Computed values

crystal & case & functional & remark & result \\
\hline
anatase-type TiO$_2$ containing 1 oxygen vacancy and 1 Ti-site Sr for every 16 formula units & lowest arrangement found, stress-free, space group Pm, the ideal anatase cell's axes a ≤ b & PBEsol on r2SCAN+rVV10 geometries & not checked against measurements & a-axis Born effective charge averaged over the Ti atoms 6.19 e; avg. Ti Born effective charge (BEC, bb component) 5.94 e; average c-axis Born charge of titanium 5.45 e; a-axis Born effective charge averaged over the Sr atoms 2.86 e; avg. Sr Born effective charge (BEC, bb component) 2.24 e; average c-axis Born charge of strontium 2.81 e \\
rutile-based superlattice of TiO$_2$ and SnO$_2$ layered parallel to the (100) plane & 2 and 1 cation planes in turn, stress-free, space group Pnn2, the ideal rutile cell's axes & PBEsol on r2SCAN+rVV10 geometries & not checked against measurements; the rutile cell can't hold a distortion that may lower it & a-axis Born effective charge averaged over the Ti atoms 5.25 e; avg. Ti Born effective charge (BEC, bb component) 5.69 e; average c-axis Born charge of titanium 7.36 e; a-axis Born effective charge averaged over the Sn atoms 5.52 e; avg. Sn Born effective charge (BEC, bb component) 4.98 e; average c-axis Born charge of tin 4.35 e \\
rutile TiO2 with 1 Ba for Ti and 2 F for O in 8 formula units & lowest arrangement found, stress-free, space group Imm2, the ideal rutile cell's axes a ≤ b & PBEsol on r2SCAN+rVV10 geometries & not checked against measurements; the rutile cell is partly reconstructed & a-axis Born effective charge averaged over the Ti atoms 5.31 e; avg. Ti Born effective charge (BEC, bb component) 5.31 e; average c-axis Born charge of titanium 5.86 e; a-axis Born effective charge averaged over the Ba atoms 2.83 e; avg. Ba Born effective charge (BEC, bb component) 2.83 e; average c-axis Born charge of barium 2.83 e \\
anatase TiO$_2$:P,N (1 P replacing Ti, 1 N replacing O, 8-formula-unit cell) & lowest arrangement found, stress-free, space group P1, the ideal anatase cell's axes a ≤ b & PBEsol on r2SCAN+rVV10 geometries & not checked against measurements & a-axis Born effective charge averaged over the Ti atoms 6.34 e; avg. Ti Born effective charge (BEC, bb component) 5.66 e; average c-axis Born charge of titanium 5.39 e; a-axis Born effective charge averaged over the P atoms 4.70 e; avg. P Born effective charge (BEC, bb component) 4.50 e; average c-axis Born charge of phosphorus 4.48 e \\
anatase TiO2 with 4 interstitial H and 1 Ti vacancy in 8 formula units & lowest arrangement found, stress-free, space group P1, the ideal anatase cell's axes a ≤ b & PBEsol on r2SCAN+rVV10 geometries & not checked against measurements & a-axis Born effective charge averaged over the Ti atoms 6.41 e; avg. Ti Born effective charge (BEC, bb component) 6.02 e; average c-axis Born charge of titanium 5.11 e; a-axis Born effective charge averaged over the O atoms -3.01 e; avg. O Born effective charge (BEC, bb component) -2.81 e; average c-axis Born charge of oxygen -2.36 e \\
anatase TiO2 with 1 Sr for Ti and 2 F for O in 8 formula units & lowest arrangement found, stress-free, space group P-42m, the ideal anatase cell's axes a ≤ b & PBEsol on r2SCAN+rVV10 geometries & not checked against measurements & a-axis Born effective charge averaged over the Ti atoms 6.16 e; avg. Ti Born effective charge (BEC, bb component) 6.16 e; average c-axis Born charge of titanium 5.52 e; a-axis Born effective charge averaged over the Sr atoms 2.41 e; avg. Sr Born effective charge (BEC, bb component) 2.41 e; average c-axis Born charge of strontium 2.93 e \\
perovskite SrTiO$_3$:Y,Al (1 Y_Sr + 1 Al_Ti per 8 f.u.) & one quasi-random cell, stress-free, space group P1, pseudocubic axes a ≤ b ≤ c & PBEsol on r2SCAN+rVV10 geometries & not checked against measurements & a-axis Born effective charge averaged over the Ti atoms 6.80 e; avg. Ti Born effective charge (BEC, bb component) 6.79 e; average c-axis Born charge of titanium 6.49 e; a-axis Born effective charge averaged over the Al atoms 3.91 e; avg. Al Born effective charge (BEC, bb component) 3.92 e; average c-axis Born charge of aluminum 3.98 e \\
perovskite SrTiO3 with 2 Zr for Ti in 8 formula units & one quasi-random cell, stress-free, space group Cc, pseudocubic axes a ≤ b ≤ c & PBEsol on r2SCAN+rVV10 geometries & not checked against measurements & a-axis Born effective charge averaged over the Ti atoms 6.63 e; avg. Ti Born effective charge (BEC, bb component) 6.63 e; average c-axis Born charge of titanium 6.07 e; a-axis Born effective charge averaged over the O atoms -3.06 e; avg. O Born effective charge (BEC, bb component) -3.06 e; average c-axis Born charge of oxygen -2.86 e \\
Ruddlesden-Popper Sr$_2$TiO$_4$ with 2 Ti replaced by Sn per 4 formula units & lowest arrangement found, stress-free, space group Cmmm, the ideal Ruddlesden-Popper cell's axes a ≤ b & PBEsol on r2SCAN+rVV10 geometries & not checked against measurements; its symmetry isn't settled & a-axis Born effective charge averaged over the Ti atoms 5.87 e; avg. Ti Born effective charge (BEC, bb component) 5.87 e; average c-axis Born charge of titanium 5.39 e; a-axis Born effective charge averaged over the O atoms -2.54 e; avg. O Born effective charge (BEC, bb component) -2.54 e; average c-axis Born charge of oxygen -2.50 e \\
perovskite SrTiO$_3$ with 1 Ti replaced by Zr in a supercell of 4 formula units & (001) film clamped to the lattice of SrMoO3, space group P1, pseudocubic axes a ≤ b & PBEsol on r2SCAN+rVV10 geometries & not checked against measurements; for one orientation of the dopants & a-axis Born effective charge averaged over the Ti atoms 6.45 e; avg. Ti Born effective charge (BEC, bb component) 6.46 e; average c-axis Born charge of titanium 6.29 e; a-axis Born effective charge averaged over the O atoms -2.99 e; avg. O Born effective charge (BEC, bb component) -2.99 e; average c-axis Born charge of oxygen -2.98 e \\
rutile TiO$_2$ with 2 Ti replaced by La and 1 oxygen vacancy in a supercell of 12 formula units & lowest arrangement found, stress-free, space group P1, the ideal rutile cell's axes a ≤ b & PBEsol on r2SCAN+rVV10 geometries & not checked against measurements; the rutile cell is probably only metastable; the rutile cell is partly reconstructed; the rutile cell can't hold a distortion that may lower it & a-axis Born effective charge averaged over the Ti atoms 5.20 e; avg. Ti Born effective charge (BEC, bb component) 5.74 e; average c-axis Born charge of titanium 5.80 e; a-axis Born effective charge averaged over the La atoms 4.49 e; avg. La Born effective charge (BEC, bb component) 4.07 e; average c-axis Born charge of lanthanum 5.24 e \\
rutile-based superlattice of TiO$_2$ and HfO$_2$ layered parallel to the (100) plane & 1 and 3 cation planes in turn, stress-free, space group P2, the ideal rutile cell's axes & PBEsol on r2SCAN+rVV10 geometries & not checked against measurements & a-axis Born effective charge averaged over the Ti atoms 4.79 e; avg. Ti Born effective charge (BEC, bb component) 5.29 e; average c-axis Born charge of titanium 5.58 e; a-axis Born effective charge averaged over the Hf atoms 5.72 e; avg. Hf Born effective charge (BEC, bb component) 5.58 e; average c-axis Born charge of hafnium 6.25 e \\
rutile-type TiO$_2$ & (110) film at -1% biaxial strain, space group Imma, the ideal rutile cell's axes a ≤ b & PBEsol on r2SCAN+rVV10 geometries & not checked against measurements & a-axis Born effective charge averaged over the Ti atoms 6.22 e; avg. Ti Born effective charge (BEC, bb component) 6.22 e; average c-axis Born charge of titanium 7.58 e; a-axis Born effective charge averaged over the O atoms -3.11 e; avg. O Born effective charge (BEC, bb component) -3.11 e; average c-axis Born charge of oxygen -3.79 e \\
perovskite SrTiO$_3$:La,Al (1 La_Sr + 1 Al_Ti per 4 f.u.) & lowest arrangement found, (111) film at +2% biaxial strain, space group P1, pseudocubic axes a ≤ b ≤ c & PBEsol on r2SCAN+rVV10 geometries & not checked against measurements; for one orientation of the dopants & a-axis Born effective charge averaged over the Ti atoms 6.29 e; avg. Ti Born effective charge (BEC, bb component) 6.43 e; average c-axis Born charge of titanium 6.43 e; a-axis Born effective charge averaged over the Al atoms 3.96 e; avg. Al Born effective charge (BEC, bb component) 3.90 e; average c-axis Born charge of aluminum 4.00 e \\
anatase-type TiO$_2$ with Ti-site co-doping by 2 Al and 1 Mo per 8 formula units & lowest arrangement found, stress-free, space group Cm, the ideal anatase cell's axes a ≤ b & PBEsol on r2SCAN+rVV10 geometries & not checked against measurements & a-axis Born effective charge averaged over the Ti atoms 6.16 e; avg. Ti Born effective charge (BEC, bb component) 6.08 e; average c-axis Born charge of titanium 5.32 e; a-axis Born effective charge averaged over the Al atoms 3.97 e; avg. Al Born effective charge (BEC, bb component) 4.08 e; average c-axis Born charge of aluminum 3.53 e \\
RP-phase Sr$_2$TiO$_4$ co-doped with 1 K at the Sr site and 1 Ta at the Ti site per 4 f.u. & lowest arrangement found, stress-free, space group Pmm2, the ideal Ruddlesden-Popper cell's axes a ≤ b & PBEsol on r2SCAN+rVV10 geometries & not checked against measurements & a-axis Born effective charge averaged over the Ti atoms 6.85 e; avg. Ti Born effective charge (BEC, bb component) 6.85 e; average c-axis Born charge of titanium 5.09 e; a-axis Born effective charge averaged over the Ta atoms 7.93 e; avg. Ta Born effective charge (BEC, bb component) 7.93 e; average c-axis Born charge of tantalum 5.85 e \\
rutile TiO$_2$ with 2 Ti replaced by Al and 1 oxygen vacancy in a supercell of 12 formula units & one quasi-random cell, stress-free, space group P1, the ideal rutile cell's axes a ≤ b & PBEsol on r2SCAN+rVV10 geometries & not checked against measurements & a-axis Born effective charge averaged over the Ti atoms 5.92 e; avg. Ti Born effective charge (BEC, bb component) 5.87 e; average c-axis Born charge of titanium 6.75 e; a-axis Born effective charge averaged over the Al atoms 3.05 e; avg. Al Born effective charge (BEC, bb component) 3.08 e; average c-axis Born charge of aluminum 4.08 e \\
rutile TiO$_2$ with 2 Ti replaced by La and 1 oxygen vacancy in a supercell of 8 formula units & lowest arrangement found, (001) film at -2% biaxial strain, space group P1, the ideal rutile cell's axes a ≤ b & PBEsol on r2SCAN+rVV10 geometries & not checked against measurements; the rutile cell is partly reconstructed & a-axis Born effective charge averaged over the Ti atoms 4.70 e; avg. Ti Born effective charge (BEC, bb component) 4.81 e; average c-axis Born charge of titanium 5.42 e; a-axis Born effective charge averaged over the La atoms 4.23 e; avg. La Born effective charge (BEC, bb component) 4.37 e; average c-axis Born charge of lanthanum 4.73 e \\
perovskite SrTiO$_3$ with 1 Ti replaced by Zr in a supercell of 4 formula units & (111) film clamped to the lattice of SrRuO3, space group P1, pseudocubic axes a ≤ b ≤ c & PBEsol on r2SCAN+rVV10 geometries & not checked against measurements; for one orientation of the dopants & a-axis Born effective charge averaged over the Ti atoms 6.84 e; avg. Ti Born effective charge (BEC, bb component) 6.84 e; average c-axis Born charge of titanium 6.43 e; a-axis Born effective charge averaged over the O atoms -3.08 e; avg. O Born effective charge (BEC, bb component) -3.09 e; average c-axis Born charge of oxygen -3.02 e \\
a (111) superlattice of perovskite SrTiO3 and CaTiO3 & 1 and 3 cation planes in turn, stress-free, space group P21, pseudocubic axes a ≤ b ≤ c & PBEsol on r2SCAN+rVV10 geometries & not checked against measurements & a-axis Born effective charge averaged over the Ti atoms 7.07 e; avg. Ti Born effective charge (BEC, bb component) 6.95 e; average c-axis Born charge of titanium 6.95 e; a-axis Born effective charge averaged over the O atoms -3.17 e; avg. O Born effective charge (BEC, bb component) -3.14 e; average c-axis Born charge of oxygen -3.14 e \\
rutile TiO2 with 1 Sn for Ti in 8 formula units & (110) film at 0% biaxial strain, space group C2/m, the ideal rutile cell's axes a ≤ b & PBEsol on r2SCAN+rVV10 geometries & not checked against measurements & a-axis Born effective charge averaged over the Ti atoms 6.06 e; avg. Ti Born effective charge (BEC, bb component) 6.06 e; average c-axis Born charge of titanium 7.39 e; a-axis Born effective charge averaged over the Sn atoms 4.74 e; avg. Sn Born effective charge (BEC, bb component) 4.74 e; average c-axis Born charge of tin 5.22 e \\
anatase polymorph of TiO$_2$ with 2 O-site vacancies and substitution of 4 Ti by La per 8 formula units & lowest arrangement found, stress-free, space group P21/c, the ideal anatase cell's axes a ≤ b & PBEsol on r2SCAN+rVV10 geometries & not checked against measurements; the anatase cell is probably only metastable; the anatase cell is partly reconstructed & a-axis Born effective charge averaged over the Ti atoms 4.22 e; avg. Ti Born effective charge (BEC, bb component) 4.09 e; average c-axis Born charge of titanium 4.27 e; a-axis Born effective charge averaged over the La atoms 4.42 e; avg. La Born effective charge (BEC, bb component) 4.10 e; average c-axis Born charge of lanthanum 4.64 e \\
perovskite SrTiO$_3$ with 2 Gd substituting for Sr and 1 Sr vacancy per 4 formula units & lowest arrangement found, stress-free, space group Pm, pseudocubic axes a ≤ b ≤ c & PBEsol on r2SCAN+rVV10 geometries & not checked against measurements & a-axis Born effective charge averaged over the Ti atoms 6.18 e; avg. Ti Born effective charge (BEC, bb component) 6.14 e; average c-axis Born charge of titanium 6.74 e; a-axis Born effective charge averaged over the O atoms -2.93 e; avg. O Born effective charge (BEC, bb component) -2.94 e; average c-axis Born charge of oxygen -3.08 e \\
perovskite SrTiO$_3$ with 4 Sr replaced by Ca in a supercell of 8 formula units & one quasi-random cell, (001) film at +1% biaxial strain, space group Pm, pseudocubic axes a ≤ b & PBEsol on r2SCAN+rVV10 geometries & not checked against measurements; for one orientation of the dopants & a-axis Born effective charge averaged over the Ti atoms 5.80 e; avg. Ti Born effective charge (BEC, bb component) 6.46 e; average c-axis Born charge of titanium 6.84 e; a-axis Born effective charge averaged over the O atoms -2.79 e; avg. O Born effective charge (BEC, bb component) -3.01 e; average c-axis Born charge of oxygen -3.12 e \\
rutile TiO$_2$ supercell (8 formula units) with 1 Ge substituting for Ti & (110) film clamped to the lattice of MoO2, space group Cm, the ideal rutile cell's axes a ≤ b & PBEsol on r2SCAN+rVV10 geometries & not checked against measurements; for one orientation of the dopants & a-axis Born effective charge averaged over the Ti atoms 5.31 e; avg. Ti Born effective charge (BEC, bb component) 5.31 e; average c-axis Born charge of titanium 7.15 e; a-axis Born effective charge averaged over the Ge atoms 4.43 e; avg. Ge Born effective charge (BEC, bb component) 4.43 e; average c-axis Born charge of germanium 5.22 e \\
perovskite SrTiO$_3$ with 1 Sr replaced by Cd in a supercell of 8 formula units & stress-free, space group C2, pseudocubic axes a ≤ b ≤ c & PBEsol on r2SCAN+rVV10 geometries & not checked against measurements & a-axis Born effective charge averaged over the Ti atoms 6.93 e; avg. Ti Born effective charge (BEC, bb component) 6.93 e; average c-axis Born charge of titanium 7.28 e; a-axis Born effective charge averaged over the O atoms -3.15 e; avg. O Born effective charge (BEC, bb component) -3.15 e; average c-axis Born charge of oxygen -3.29 e \\
anatase TiO$_2$:Nd,F (1 Nd replacing Ti, 1 F replacing O, 8-formula-unit cell) & lowest arrangement found, stress-free, space group Cm, the ideal anatase cell's axes a ≤ b & PBEsol on r2SCAN+rVV10 geometries & not checked against measurements; its symmetry isn't settled & a-axis Born effective charge averaged over the Ti atoms 5.94 e; avg. Ti Born effective charge (BEC, bb component) 6.40 e; average c-axis Born charge of titanium 5.51 e; a-axis Born effective charge averaged over the Nd atoms 3.58 e; avg. Nd Born effective charge (BEC, bb component) 4.31 e; average c-axis Born charge of neodymium 4.50 e \\
rutile-type TiO$_2$ & (110) film clamped to the lattice of RuO2, space group Cmm2, the ideal rutile cell's axes a ≤ b & PBEsol on r2SCAN+rVV10 geometries & not checked against measurements & a-axis Born effective charge averaged over the Ti atoms 6.39 e; avg. Ti Born effective charge (BEC, bb component) 6.39 e; average c-axis Born charge of titanium 6.74 e; a-axis Born effective charge averaged over the O atoms -3.19 e; avg. O Born effective charge (BEC, bb component) -3.19 e; average c-axis Born charge of oxygen -3.37 e \\
rutile TiO$_2$ with 2 Ti replaced by Sc and 1 oxygen vacancy in a supercell of 8 formula units & lowest arrangement found, (001) film at -2% biaxial strain, space group Imm2, the ideal rutile cell's axes a ≤ b & PBEsol on r2SCAN+rVV10 geometries & not checked against measurements & a-axis Born effective charge averaged over the Ti atoms 5.46 e; avg. Ti Born effective charge (BEC, bb component) 5.46 e; average c-axis Born charge of titanium 6.16 e; a-axis Born effective charge averaged over the Sc atoms 4.28 e; avg. Sc Born effective charge (BEC, bb component) 4.28 e; average c-axis Born charge of scandium 4.89 e \\
rutile TiO$_2$ supercell (8 formula units) with 1 Sn substituting for Ti & (101) film clamped to the lattice of IrO2, space group P-1, the ideal rutile cell's axes & PBEsol on r2SCAN+rVV10 geometries & not checked against measurements; for one orientation of the dopants & a-axis Born effective charge averaged over the Ti atoms 6.39 e; avg. Ti Born effective charge (BEC, bb component) 6.08 e; average c-axis Born charge of titanium 7.39 e; a-axis Born effective charge averaged over the Sn atoms 4.82 e; avg. Sn Born effective charge (BEC, bb component) 4.69 e; average c-axis Born charge of tin 5.24 e \\
anatase TiO2 with 1 Bi for Ti and 1 F for O in 8 formula units & lowest arrangement found, stress-free, space group Cm, the ideal anatase cell's axes a ≤ b & PBEsol on r2SCAN+rVV10 geometries & not checked against measurements; functionals give different space groups & a-axis Born effective charge averaged over the Ti atoms 6.05 e; avg. Ti Born effective charge (BEC, bb component) 6.49 e; average c-axis Born charge of titanium 5.65 e; a-axis Born effective charge averaged over the Bi atoms 4.01 e; avg. Bi Born effective charge (BEC, bb component) 4.89 e; average c-axis Born charge of bismuth 5.13 e \\
rutile-type TiO$_2$ & (111) film strained 25% of the way to the lattice of MoO2, space group C2/c, the ideal rutile cell's axes a ≤ b & PBEsol on r2SCAN+rVV10 geometries & not checked against measurements & a-axis Born effective charge averaged over the Ti atoms 6.05 e; avg. Ti Born effective charge (BEC, bb component) 6.05 e; average c-axis Born charge of titanium 7.58 e; a-axis Born effective charge averaged over the O atoms -3.02 e; avg. O Born effective charge (BEC, bb component) -3.02 e; average c-axis Born charge of oxygen -3.79 e \\